Relaxed structures from a DFT study of interstitial O near the interface of orthorhombic Hf0.5Zr0.5O2(100) on amorphous SiO2

They can include metastable forms and reference structures, such as a clean host or a free molecule. Learned potentials proposed many of the starting structures, and made any amorphous part.

A periodic cell (Hf25O175Si37Zr25, charge -2), relaxed in r2SCAN:
262
Lattice="11.3069 0 0 0.0483 11.343 0 0 0 25.8547" pbc="T T T"
O 9.675 8.002 0.038
O 11.189 10.275 0.046
O 6.721 1.083 0.149
O 2.845 6.006 0.248
O 9.281 1.884 0.282
O 4.945 7.664 0.297
O 7.256 8.837 0.291
O 0.312 6.771 0.368
O 2.447 10.912 0.401
O 4.839 4.092 0.452
Hf 1.071 4.958 0.95
Zr 2.431 1.85 0.96
Zr 9.104 4.122 0.968
Hf 3.558 9.282 1.068
Zr 11.3 8.617 1.203
Zr 4.649 5.832 1.318
Zr 6.831 10.711 1.257
Hf 10.459 0.621 1.441
Hf 5.922 2.776 1.39
Hf 8.236 7.404 1.43
O 8.796 10.732 1.745
O 4.262 1.577 1.787
O 10.91 3.667 1.846
O 6.605 6.174 1.875
O 1.86 8.443 1.912
O 5.351 10.092 2.427
O 0.944 1.097 2.482
O 7.709 3.321 2.466
O 2.039 3.432 2.458
O 8.912 5.612 2.608
O 9.934 7.927 2.585
O 3.275 5.601 2.741
O 4.162 7.943 2.694
O 11.042 10.246 2.7
O 6.5 1.033 2.752
O 5.313 4 3.048
O 0.729 6.105 2.972
O 7.505 8.644 3.012
O 9.793 1.609 3.129
O 3.025 10.727 3.06
Zr 4.613 0.51 3.633
Zr 0.282 2.856 3.634
Zr 7.076 5.117 3.678
Zr 2.435 7.333 3.65
Zr 9.281 9.699 3.741
Hf 7.961 1.818 4.042
Hf 10.328 6.302 4.036
Hf 5.662 8.598 3.984
Hf 1.266 10.892 3.999
Hf 3.448 4.08 4.06
O 3.503 1.982 4.474
O 10.345 4.237 4.533
O 5.834 6.534 4.487
O 1.249 8.801 4.518
O 8.094 11.098 4.535
O 0.521 1.29 5.058
O 7.314 3.562 5.094
O 9.589 8.099 5.081
O 5.077 10.345 5.058
O 2.765 5.821 5.173
O 8.492 5.833 5.239
O 1.697 3.558 5.258
O 3.958 8.088 5.285
O 10.726 10.392 5.29
O 6.198 1.301 5.351
O 4.7 4.253 5.747
O 0.198 6.522 5.745
O 6.973 8.813 5.702
O 2.479 11.08 5.743
O 9.181 2.013 5.779
Zr 2.329 1.804 6.316
Zr 9.131 4.089 6.325
Zr 4.597 6.357 6.315
Zr 0.095 8.64 6.298
Zr 6.873 10.897 6.314
Hf 10.388 0.64 6.639
Hf 8.147 7.431 6.614
Hf 3.671 9.687 6.639
Hf 5.885 2.883 6.693
Hf 1.39 5.141 6.692
O 6.461 6.223 7.118
O 1.953 8.552 7.141
O 4.162 1.732 7.202
O 10.976 3.971 7.182
O 8.704 10.832 7.181
O 0.852 1.135 7.633
O 7.655 3.437 7.747
O 3.179 5.66 7.733
O 9.919 7.958 7.667
O 5.431 10.24 7.691
O 11.059 10.227 7.848
O 8.814 5.695 7.862
O 4.308 7.987 7.875
O 6.552 1.169 7.998
O 2.02 3.4 7.964
O 7.542 8.559 8.34
O 9.791 1.757 8.442
O 5.266 3.949 8.445
O 0.781 6.266 8.371
O 3.086 10.819 8.396
Zr 6.977 5.228 8.947
Zr 2.535 7.444 8.914
Zr 9.238 9.748 8.919
Zr 4.774 0.651 9.001
Zr 0.203 2.9 8.988
Hf 10.239 6.438 9.216
Hf 1.239 10.845 9.176
Hf 5.733 8.715 9.316
Hf 7.961 1.939 9.383
Hf 3.453 4.056 9.384
O 5.721 6.616 9.684
O 1.226 8.784 9.653
O 10.334 4.368 9.839
O 3.543 1.98 9.998
O 8.278 11.281 9.953
O 0.634 1.232 10.154
O 2.753 5.839 10.291
O 9.646 8.173 10.261
O 5.16 10.468 10.295
O 7.335 3.715 10.436
O 8.443 5.998 10.418
O 10.733 10.401 10.386
O 3.931 8.211 10.533
O 6.209 1.469 10.655
O 1.631 3.561 10.657
O 7.067 8.97 10.941
O 4.699 4.311 11.071
O 0.033 6.555 11.051
O 2.271 10.859 11.127
O 9.2 2.213 11.165
Zr 9.071 4.3 11.534
Zr 4.493 6.419 11.482
Zr 0.185 8.688 11.489
Zr 2.206 1.579 11.556
Hf 10.077 0.438 11.713
Zr 6.795 10.976 11.706
Hf 1.272 5.287 11.908
Hf 8.293 7.589 11.88
Hf 5.934 3.055 12.166
O 6.427 6.437 12.15
O 1.907 8.231 12.254
Hf 3.426 9.537 12.282
O 10.899 4.009 12.558
O 8.527 11.126 12.592
O 0.315 1.509 12.667
O 3.543 0.985 12.937
O 3.066 5.814 12.875
O 9.95 8.219 12.925
O 8.804 5.836 12.996
O 11.056 10.347 12.959
O 5.238 10.39 13.089
O 6.136 1.274 13.178
O 7.491 3.837 13.239
O 4.66 7.786 13.176
O 1.928 3.302 13.301
Si 0.313 2.899 13.484
O 7.335 8.333 13.542
O 4.554 3.425 13.593
Si 6.148 7.283 13.593
Si 4.84 0.49 13.806
O 0.858 5.886 13.813
Si 10.432 9.308 14.076
O 2.789 9.886 14.123
Si 7.848 5.185 14.181
Si 3.199 3.502 14.441
Si 2.341 6.136 14.372
O 6.503 6.038 14.595
O 0.442 8.73 14.792
O 11.064 2.701 14.931
O 2.921 4.882 15.221
O 2.648 7.47 15.193
Si 1.997 8.962 15.179
O 9.346 9.699 15.178
O 4.745 0.608 15.414
O 2.859 2.299 15.462
O 8.758 5.024 15.471
O 0.471 0.367 16.065
Si 11.083 1.801 16.293
Si 4.095 1.774 16.386
O 9.59 7.417 16.376
O 5.045 3.074 16.498
O 9.537 1.572 16.673
Si 9.341 9.007 16.702
O 1.983 9.639 16.654
Si 9.358 5.865 16.767
O 10.758 5.09 17.105
O 7.47 3.087 17.227
Si 0.727 10.523 17.183
O 0.529 2.714 17.388
O 10.713 9.62 17.364
O 8.076 9.362 17.577
Si 6.016 3.602 17.726
O 3.627 1.336 17.87
Si 8.643 2.221 17.874
O 6.487 7.481 17.86
O 5.953 5.137 18.022
O 8.485 5.686 18.055
Si 11.013 3.891 18.165
O 1.036 11.268 18.587
O 7.956 1.06 18.721
O 9.67 3.164 18.718
Si 7.104 6.231 18.799
Si 7.067 8.718 18.891
O 5.525 2.705 19.001
Si 4.223 1.826 19.327
O 0.602 4.398 19.383
O 5.438 9.102 19.379
O 1.276 6.968 19.769
O 7.699 7.504 19.813
O 10.026 11.306 19.847
Si 8.363 0.046 19.917
O 7.628 10.035 19.886
Si 0.252 10.948 19.975
O 4.652 0.524 20.158
O 7.176 5.154 20.16
O 0.424 9.377 20.213
O 3.215 2.651 20.329
Si 1.148 5.486 20.402
O 3.008 8.883 20.524
Si 1.515 8.305 20.661
Si 4.644 8.867 20.72
O 2.617 5.106 20.916
O 0.855 0.441 21.195
O 8.084 0.853 21.3
O 5.026 4.234 21.284
Si 3.506 3.866 21.398
Si 6.561 4.654 21.507
O 4.985 7.464 21.476
Si 4.666 0.22 21.746
O 0.196 5.538 21.721
O 4.971 9.99 21.882
O 7.314 3.316 22.062
O 1.092 7.959 22.203
Si 7.27 1.737 22.326
O 3.223 0.571 22.369
O 5.757 1.161 22.494
Si 1.639 0.661 22.564
O 6.488 5.738 22.749
Si 0.46 6.631 22.879
Si 5.45 6.956 22.918
O 3.236 3.651 23.001
O 1.27 2.101 23.224
O 10.402 6.785 23.729
O 1.265 10.896 23.698
O 8.058 1.528 23.755
O 4.138 6.567 23.806
O 6.182 8.139 23.802
O 1.603 6.186 23.932
Si 2.428 2.834 24.123
Si 2.833 6.903 24.713
O 3.263 1.738 24.971
O 2.667 8.444 25.2
Si 7.904 1.942 25.264
Si 10.176 6.451 25.299
Si 5.881 8.655 25.271
Si 1.151 11.101 25.274
O 1.839 3.582 25.504
O 10.666 4.792 25.544
O 5.212 10.093 25.641
O 7.414 3.432 25.697
O 0.592 1.22 25.815
O 8.633 5.908 25.849

A periodic cell (Hf25O175Si37Zr25, charge -1, net moment 1 μB), relaxed in r2SCAN:
262
Lattice="11.3069 0 0 0.0483 11.343 0 0 0 25.8547" pbc="T T T"
O 8.62 5.876 0.031
O 9.664 7.977 0.045
O 11.19 10.269 0.035
O 6.726 1.063 0.141
O 9.285 1.862 0.279
O 2.836 6.002 0.256
O 4.921 7.656 0.304
O 7.248 8.822 0.316
O 0.303 6.748 0.373
O 2.444 10.912 0.397
O 4.842 4.084 0.451
Zr 2.437 1.84 0.954
Zr 9.105 4.091 0.996
Hf 1.072 4.938 0.969
Hf 3.549 9.294 1.107
Zr 11.303 8.607 1.193
Zr 4.647 5.822 1.327
Zr 6.841 10.706 1.274
Hf 10.468 0.61 1.45
Hf 5.918 2.763 1.393
Hf 8.235 7.388 1.454
O 4.266 1.556 1.78
O 8.805 10.718 1.751
O 10.917 3.636 1.858
O 6.598 6.171 1.894
O 1.855 8.423 1.92
O 5.361 10.07 2.438
O 0.958 1.08 2.482
O 7.709 3.299 2.473
O 2.048 3.415 2.454
O 8.91 5.594 2.627
O 9.948 7.91 2.589
O 3.278 5.582 2.746
O 4.16 7.929 2.709
O 11.053 10.231 2.695
O 6.502 1.017 2.754
O 5.317 3.981 3.049
O 0.734 6.074 2.973
O 7.518 8.628 3.03
O 3.034 10.696 3.041
O 9.8 1.591 3.134
Zr 4.621 0.489 3.638
Zr 0.294 2.837 3.645
Zr 7.078 5.099 3.692
Zr 2.438 7.311 3.662
Zr 9.297 9.682 3.748
Hf 10.336 6.284 4.045
Hf 5.67 8.578 3.996
Hf 1.276 10.874 3.999
Hf 7.969 1.799 4.051
Hf 3.458 4.062 4.066
O 3.51 1.962 4.471
O 10.357 4.219 4.541
O 5.843 6.515 4.499
O 1.261 8.787 4.521
O 8.103 11.08 4.538
O 0.533 1.271 5.061
O 7.324 3.544 5.102
O 9.6 8.082 5.088
O 5.087 10.329 5.061
O 2.778 5.802 5.179
O 1.71 3.539 5.264
O 8.503 5.815 5.25
O 3.97 8.069 5.296
O 10.739 10.376 5.289
O 6.208 1.284 5.355
O 4.712 4.233 5.75
O 0.214 6.506 5.746
O 6.98 8.795 5.712
O 2.497 11.063 5.736
O 9.191 1.997 5.784
Zr 2.344 1.784 6.32
Zr 9.144 4.071 6.332
Zr 4.611 6.338 6.323
Zr 0.109 8.624 6.302
Zr 6.886 10.879 6.319
Hf 10.4 0.624 6.641
Hf 8.16 7.415 6.621
Hf 3.684 9.67 6.644
Hf 5.898 2.866 6.699
Hf 1.404 5.124 6.698
O 6.473 6.207 7.13
O 1.969 8.534 7.144
O 4.176 1.718 7.205
O 10.988 3.958 7.19
O 8.719 10.816 7.184
O 0.866 1.12 7.637
O 3.193 5.641 7.741
O 9.935 7.942 7.671
O 5.445 10.224 7.697
O 7.669 3.421 7.756
O 11.076 10.211 7.846
O 8.827 5.679 7.873
O 4.325 7.969 7.885
O 6.567 1.153 8.003
O 2.033 3.385 7.971
O 7.559 8.545 8.347
O 9.806 1.743 8.446
O 0.798 6.252 8.375
O 3.101 10.808 8.395
O 5.281 3.936 8.453
Zr 2.554 7.426 8.916
Zr 9.255 9.732 8.918
Zr 4.79 0.634 9.004
Zr 0.217 2.886 8.991
Zr 6.993 5.213 8.953
Hf 10.256 6.422 9.218
Hf 1.254 10.836 9.173
Hf 5.751 8.701 9.321
Hf 7.975 1.926 9.386
Hf 3.467 4.043 9.387
O 5.744 6.603 9.7
O 1.253 8.774 9.651
O 10.35 4.354 9.849
O 3.558 1.966 10.001
O 8.3 11.27 9.96
O 0.647 1.218 10.162
O 2.775 5.827 10.301
O 9.668 8.158 10.263
O 5.181 10.453 10.301
O 7.351 3.703 10.45
O 8.464 5.984 10.433
O 10.752 10.386 10.38
O 3.951 8.197 10.544
O 6.226 1.456 10.659
O 1.646 3.55 10.667
O 7.09 8.953 10.95
O 4.713 4.296 11.081
O 0.06 6.543 11.051
O 2.293 10.848 11.127
O 9.219 2.204 11.171
Zr 9.092 4.285 11.538
Zr 4.518 6.406 11.487
Zr 0.216 8.675 11.474
Zr 2.224 1.567 11.554
Hf 10.099 0.427 11.705
Zr 6.824 10.962 11.707
Hf 1.294 5.278 11.913
Hf 8.324 7.579 11.882
Hf 5.952 3.042 12.162
O 6.456 6.413 12.173
O 1.93 8.226 12.267
Hf 3.45 9.53 12.278
O 10.916 4.004 12.575
O 8.559 11.108 12.596
O 0.33 1.5 12.679
O 3.567 0.984 12.936
O 3.088 5.807 12.884
O 9.993 8.202 12.922
O 11.1 10.337 12.944
O 8.838 5.828 13.02
O 5.261 10.382 13.086
O 6.166 1.266 13.18
O 4.687 7.777 13.182
O 1.946 3.297 13.309
O 7.499 3.834 13.255
Si 0.333 2.89 13.488
O 7.369 8.328 13.546
O 4.577 3.416 13.609
Si 6.176 7.285 13.593
Si 4.864 0.482 13.797
O 0.88 5.884 13.826
Si 10.486 9.297 14.054
O 2.83 9.886 14.134
Si 7.865 5.18 14.179
Si 3.215 3.503 14.438
Si 2.365 6.137 14.376
O 6.542 6.059 14.631
O 0.484 8.739 14.805
O 11.103 2.698 14.949
O 2.948 4.882 15.229
O 2.68 7.465 15.21
Si 2.042 8.965 15.189
O 9.394 9.672 15.159
O 4.766 0.621 15.404
O 2.87 2.312 15.482
O 8.752 4.987 15.498
O 0.483 0.34 16.07
Si 11.114 1.78 16.291
O 9.691 7.359 16.319
Si 4.113 1.763 16.371
O 5.071 3.082 16.476
Si 9.415 8.947 16.65
O 9.559 1.565 16.675
Si 9.43 5.83 16.731
O 2.014 9.636 16.675
O 10.789 5.036 17.123
O 7.519 3.135 17.236
Si 0.744 10.501 17.193
O 5.935 9.775 17.28
O 0.553 2.663 17.419
O 10.739 9.58 17.37
O 8.13 9.168 17.52
Si 6.037 3.577 17.677
O 3.683 1.359 17.88
Si 8.671 2.215 17.864
O 6.015 5.155 17.992
O 8.549 5.756 18.063
Si 11.054 3.843 18.19
Si 6.707 9.133 18.599
O 0.981 11.266 18.607
O 7.93 1.077 18.699
O 9.682 3.152 18.736
Si 7.156 5.985 18.837
O 6.862 7.521 18.935
O 5.561 2.772 18.997
Si 4.273 1.852 19.33
O 0.623 4.37 19.409
O 5.162 9.162 19.4
O 1.209 6.956 19.83
O 7.489 10.053 19.768
Si 8.284 0.049 19.895
O 9.935 11.238 19.861
Si 0.185 10.946 19.988
O 4.75 0.584 20.181
O 0.365 9.378 20.227
O 3.27 2.69 20.319
O 7.321 5.299 20.305
Si 1.129 5.463 20.447
Si 1.402 8.289 20.745
O 2.905 8.839 20.736
Si 4.537 8.875 20.812
O 2.608 5.119 20.955
O 0.749 0.473 21.204
O 5.044 4.359 21.182
O 7.961 0.805 21.288
Si 3.54 3.899 21.399
O 5.041 7.487 21.499
Si 6.56 4.68 21.578
Si 4.641 0.251 21.766
O 0.167 5.476 21.756
O 4.94 10.02 21.921
O 7.276 3.302 22.029
O 3.163 0.594 22.277
O 0.892 7.955 22.25
Si 7.222 1.723 22.352
Si 1.59 0.702 22.547
O 5.703 1.189 22.565
O 6.47 5.74 22.814
Si 0.388 6.577 22.922
O 3.334 3.631 22.998
Si 5.427 6.974 22.967
O 1.287 2.162 23.193
O 8.058 1.541 23.744
O 1.25 10.937 23.686
O 4.096 6.587 23.802
O 10.324 6.694 23.75
O 6.175 8.146 23.831
O 1.581 6.186 23.934
Si 2.464 2.844 24.117
Si 2.797 6.914 24.738
O 3.265 1.716 24.947
O 2.632 8.452 25.215
Si 7.908 1.927 25.271
Si 10.154 6.413 25.337
Si 5.87 8.656 25.308
Si 1.148 11.103 25.271
O 1.87 3.587 25.494
O 10.662 4.762 25.572
O 7.416 3.415 25.7
O 5.203 10.092 25.665
O 0.593 1.223 25.814

A periodic cell (Hf25O175Si37Zr25, net moment 2 μB), relaxed in r2SCAN:
262
Lattice="11.3069 0 0 0.0483 11.343 0 0 0 25.8547" pbc="T T T"
O 8.617 5.87 0.032
O 9.664 7.969 0.049
O 11.182 10.26 0.036
O 6.715 1.062 0.131
O 9.279 1.856 0.266
O 2.833 5.995 0.257
O 4.924 7.645 0.312
O 7.254 8.824 0.328
O 4.841 4.088 0.443
O 0.314 6.75 0.358
O 2.438 10.905 0.398
Zr 2.426 1.832 0.968
Zr 9.102 4.088 1.002
Hf 1.071 4.94 0.986
Hf 3.551 9.299 1.122
Zr 11.3 8.6 1.2
Zr 4.645 5.814 1.343
Zr 6.84 10.712 1.278
Hf 5.908 2.765 1.393
Hf 10.459 0.608 1.452
Hf 8.234 7.382 1.462
O 4.259 1.557 1.782
O 8.799 10.721 1.754
O 10.914 3.627 1.857
O 6.596 6.168 1.898
O 1.859 8.417 1.911
O 5.352 10.064 2.429
O 0.953 1.075 2.481
O 7.699 3.296 2.472
O 2.041 3.407 2.458
O 8.908 5.588 2.628
O 9.944 7.906 2.593
O 3.255 5.575 2.742
O 4.158 7.919 2.713
O 11.047 10.229 2.693
O 6.495 1.013 2.752
O 5.306 3.993 3.038
O 0.723 6.072 2.963
O 7.515 8.625 3.033
O 3.029 10.69 3.034
O 9.794 1.59 3.133
Zr 4.615 0.485 3.64
Zr 0.285 2.834 3.65
Zr 7.076 5.098 3.695
Zr 2.435 7.309 3.665
Zr 9.292 9.68 3.751
Hf 10.331 6.283 4.048
Hf 5.669 8.573 3.997
Hf 1.27 10.87 3.999
Hf 7.962 1.796 4.053
Hf 3.45 4.059 4.068
O 3.507 1.96 4.47
O 10.352 4.217 4.542
O 5.838 6.512 4.5
O 1.253 8.784 4.514
O 8.098 11.079 4.538
O 0.529 1.267 5.06
O 7.317 3.542 5.101
O 9.595 8.08 5.089
O 5.084 10.325 5.058
O 2.773 5.8 5.177
O 1.704 3.535 5.265
O 8.498 5.813 5.25
O 3.965 8.066 5.295
O 10.735 10.375 5.286
O 6.202 1.282 5.354
O 4.708 4.231 5.747
O 0.213 6.506 5.742
O 6.975 8.794 5.714
O 2.495 11.062 5.731
O 9.187 1.997 5.781
Zr 2.341 1.781 6.319
Zr 9.138 4.069 6.332
Zr 4.608 6.336 6.321
Zr 0.106 8.622 6.3
Zr 6.881 10.877 6.319
Hf 10.396 0.624 6.638
Hf 8.155 7.415 6.62
Hf 3.681 9.668 6.641
Hf 5.892 2.865 6.699
Hf 1.399 5.122 6.696
O 6.469 6.207 7.13
O 1.967 8.531 7.138
O 4.171 1.719 7.206
O 10.982 3.96 7.19
O 8.714 10.818 7.184
O 0.86 1.121 7.636
O 3.189 5.639 7.739
O 9.931 7.942 7.67
O 5.44 10.223 7.698
O 7.663 3.421 7.757
O 11.074 10.21 7.84
O 8.821 5.679 7.873
O 4.323 7.968 7.884
O 6.561 1.152 8.005
O 2.027 3.385 7.971
O 7.556 8.546 8.348
O 9.8 1.744 8.446
O 0.794 6.253 8.372
O 3.097 10.811 8.39
O 5.277 3.939 8.454
Zr 6.988 5.214 8.95
Zr 2.552 7.424 8.908
Zr 9.253 9.734 8.912
Zr 4.782 0.632 9.002
Zr 0.208 2.89 8.988
Hf 10.251 6.423 9.212
Hf 1.249 10.844 9.164
Hf 5.748 8.702 9.317
Hf 7.968 1.93 9.383
Hf 3.461 4.043 9.382
O 1.257 8.78 9.643
O 5.741 6.604 9.703
O 10.342 4.357 9.848
O 3.553 1.968 9.997
O 8.303 11.275 9.967
O 0.636 1.222 10.162
O 2.773 5.828 10.3
O 9.665 8.16 10.259
O 5.175 10.452 10.306
O 8.461 5.989 10.436
O 10.75 10.387 10.368
O 7.342 3.707 10.454
O 3.946 8.196 10.542
O 6.222 1.456 10.663
O 1.64 3.555 10.667
O 0.062 6.55 11.043
O 7.088 8.956 10.953
O 4.705 4.295 11.085
O 2.296 10.857 11.118
O 9.213 2.213 11.171
Zr 2.217 1.573 11.546
Zr 9.087 4.292 11.534
Zr 4.517 6.405 11.482
Zr 0.22 8.678 11.452
Hf 10.094 0.437 11.687
Zr 6.829 10.966 11.705
Hf 1.294 5.287 11.906
Hf 8.324 7.585 11.876
Hf 5.948 3.044 12.158
O 6.458 6.415 12.175
O 1.927 8.237 12.27
Hf 3.453 9.533 12.251
O 10.913 4.021 12.567
O 8.566 11.108 12.598
O 0.32 1.511 12.68
O 3.563 1.007 12.934
O 3.086 5.814 12.884
O 9.997 8.213 12.914
O 11.119 10.352 12.922
O 8.837 5.836 13.031
O 5.255 10.389 13.079
O 6.165 1.271 13.187
O 4.685 7.784 13.177
O 1.94 3.311 13.308
O 7.492 3.841 13.262
Si 0.327 2.905 13.476
O 4.581 3.428 13.621
Si 6.174 7.293 13.584
O 7.369 8.333 13.553
Si 4.856 0.488 13.784
O 0.876 5.899 13.825
Si 10.499 9.319 14.02
O 2.836 9.902 14.119
Si 7.851 5.19 14.173
Si 3.209 3.521 14.43
Si 2.362 6.151 14.371
O 6.533 6.074 14.637
O 0.478 8.77 14.815
O 11.087 2.734 14.941
O 9.405 9.694 15.136
O 2.944 4.897 15.231
O 2.674 7.481 15.211
Si 2.047 8.985 15.168
O 4.752 0.612 15.4
O 2.865 2.332 15.482
O 8.721 5.003 15.516
O 0.471 0.372 16.052
Si 11.105 1.814 16.273
O 9.73 7.368 16.307
Si 4.098 1.757 16.357
O 5.083 3.054 16.494
Si 9.482 8.955 16.595
O 9.551 1.599 16.678
Si 9.397 5.855 16.728
O 2.023 9.666 16.659
O 10.718 5.056 17.199
Si 0.76 10.539 17.169
O 7.526 3.172 17.314
O 0.539 2.691 17.411
O 10.746 9.62 17.368
O 5.88 9.927 17.425
O 8.154 9.139 17.451
Si 6.016 3.541 17.712
O 3.657 1.349 17.868
Si 8.682 2.223 17.89
O 5.944 5.125 18.046
O 8.457 5.905 18.041
Si 11.047 3.844 18.22
Si 6.875 9.188 18.517
O 0.998 11.312 18.58
O 7.963 1.049 18.705
O 9.685 3.143 18.787
Si 7.072 5.99 18.835
O 6.699 7.57 18.853
O 5.561 2.702 19.019
Si 4.252 1.798 19.323
O 0.645 4.355 19.422
O 5.201 9.047 19.445
O 1.262 6.933 19.843
O 7.557 10.028 19.756
Si 8.345 0.049 19.911
O 9.981 11.207 19.876
Si 0.245 10.956 19.972
O 4.69 0.472 20.13
O 0.464 9.385 20.156
O 7.284 5.411 20.328
O 3.301 2.632 20.363
Si 1.156 5.439 20.466
Si 1.411 8.266 20.756
O 2.944 8.785 20.812
Si 4.546 8.8 20.947
O 2.631 5.076 20.964
O 0.795 0.469 21.197
O 5.065 4.343 21.176
O 7.989 0.764 21.304
Si 3.566 3.864 21.423
O 5.111 7.425 21.541
Si 6.573 4.673 21.582
Si 4.646 0.237 21.743
O 0.18 5.474 21.758
O 7.335 3.293 21.931
O 5.027 10.007 21.911
O 0.835 7.971 22.235
O 3.182 0.512 22.299
Si 7.243 1.73 22.327
O 5.704 1.225 22.47
Si 1.608 0.688 22.564
O 6.497 5.675 22.863
Si 0.379 6.58 22.927
O 3.38 3.613 23.02
Si 5.466 6.911 23.041
O 1.329 2.162 23.177
O 8.03 1.564 23.735
O 1.236 10.932 23.689
O 4.108 6.553 23.817
O 10.316 6.68 23.751
O 1.599 6.209 23.906
O 6.199 8.112 23.857
Si 2.486 2.838 24.138
Si 2.802 6.912 24.751
O 3.273 1.7 24.958
O 2.655 8.454 25.199
Si 7.897 1.932 25.273
Si 10.154 6.407 25.345
Si 5.876 8.646 25.331
Si 1.139 11.097 25.279
O 1.876 3.583 25.498
O 10.665 4.761 25.581
O 7.41 3.418 25.7
O 5.205 10.084 25.654
O 0.588 1.22 25.81
